Simulation summary

compound, symmetry, method, arithmetic mean of the Voigt and Reuss shear moduli [GPa], E_VRH [GPa]
Ni2InSb, Pmma, PET-OMat-S (machine-learned potential), 37.68, 100.8